r2SCAN run on Co8V5 in #166 (remark: doubtful) finished: net spin moment = 0.75 μ_B/atom